Calculations on the (110) surface of β-TaNO (t_film = 10.5 Å) with r2SCAN meta-GGA yield a γ_surf of 1.88 J/m2.
Calculations on the (001) surface of V3Mo (Cmcm, orthorhombic) (t_film = 4.3 Å) with r2SCAN meta-GGA yield a γ_surf of 2.80 J/m2.
Calculations on the (11-20) surface of PdNi3 (R-3m, rhombohedral) (t_film = 3.9 Å) with vdW-DF2 (remark: doubtful: it includes the strain energy of another functional's geometry) yield a γ_surf of 1.26 J/m2.
With DFT (PBEsol), we obtain for the (100) surface of BaAu (Pnma, orthorhombic) (t_film = 16.5 Å) a γ_surf of 0.62 J/m2.
With HSE06 hybrid DFT, we obtain for the (11-20) surface of RhCoNiAl3 (P3m1) (4.1 Å film) (remark: doubtful: it includes the strain energy of another functional's geometry) a γ_surf of 2.00 J/m2.
Calculations on the (100) surface of SrMg2Rh2 (P4/mbm, tetragonal) (t_film = 11.6 Å) with r2SCAN meta-GGA yield a γ_surf of 1.40 J/m2.
Calculations on the (11-20) surface of Co3CuAl2 (P3m1) (6.5 Å film) with PET-OMat-S (machine-learned potential) yield a γ_surf of 1.69 J/m2.
Calculations on the (001) surface of AgAl (Pmmn, orthorhombic) (t_film = 14.2 Å) with r2SCAN meta-GGA yield a γ_surf of 1.46 J/m2.
Calculations on the (010) surface of Ru3CuAl6 (Amm2) (6.5 Å film) with r2SCAN meta-GGA yield a γ_surf of 1.72 J/m2.
Calculations on the (110) surface of KNaZnO2 (C2/c) (9.7 Å film) with r2SCAN+D4 yield a γ_surf of 0.70 J/m2.
Calculations on the (11-20) surface of Au6CuSn12 (R-3, rhombohedral) (t_film = 12.1 Å) with DFT (PBEsol) yield a γ_surf of 0.67 J/m2.
With r2SCAN meta-GGA, we obtain for the (110) surface of V3WCr (C2/m, monoclinic) (t_film = 8.7 Å) a γ_surf of 3.21 J/m2.
With r2SCAN+SOC, we obtain for the (10-10) surface of Au2Cu3In (P-62m, hexagonal) (t_film = 4.2 Å) (remark: doubtful: it includes the strain energy of another functional's geometry) a γ_surf of 1.18 J/m2.
With HSE06 hybrid DFT, we obtain for the (010) surface of Sr3As2 (Immm, orthorhombic) (t_film = 11.9 Å) a γ_surf of 0.42 J/m2.
Calculations on the (111) surface of Pd2P (Fm-3m, cubic) (t_film = 16.3 Å) with HSE06 hybrid DFT (remark: doubtful: it includes the strain energy of another functional's geometry) yield a γ_surf of 0.60 J/m2.
Calculations on the (10-11) surface of Cu3Al2 (R-3m) (4.7 Å film) with AM05 yield a γ_surf of 1.76 J/m2.